Computed values

## Cu5S6 (R-3, no. 148)
a learned potential, on a structure that the potential relaxed and DFT didn't results
volume by a learned potential, on a structure that it relaxed and DFT didn't: 18.71 Å³ per atom
formation energy by a learned potential, on a structure that it relaxed and DFT didn't: 0.002 eV per atom
energy above rivals by a learned potential, on a structure that it relaxed and DFT didn't: 234 meV per atom

## Sc2RhIr (P4/mmm, no. 123)
r²SCAN results
volume: 16.6 Å³/atom

## Li2MgZnN2 (R3m, no. 160)
r²SCAN+rVV10 results
density: 3.71 g/cm³
energy above competing phases: -2 meV/atom
cohesive energy: 3.34 eV/atom

## CaIn4P4 (P63mc, no. 186), spin polarization neglected
r²SCAN results
volume: 25.3 Å³/atom